compound & symmetry & system & functional & result & experiment \\
\hline
LiGaS2 & P-3m1 & P-for-S substitution (P_S), substituted fraction x = 1/18 & DFT-PBEsol & substitution energy 2.4 eV & - \\
Ni2ZnGe & Fm-3m & neutral missing Ge atom (v_Ge), 32-site supercell, all Δμ = 0 relative to the elemental phases & DFT-PBEsol & formation energy 1.7 eV & - \\
(1 1 1)-oriented cubic BaF2 surface & Fm-3m & 7.2 Å thick film & DFT-PBE & surface energy 0.3 J/m² & surface energy 0.28 J/m² ((111) face, cleavage) \\
natisite-type Li2TiSiO5 & - & - & LDA+U & computed widest gap near the Fermi level 3.660 eV; computed gap between filled and empty levels 3.660 eV & - \\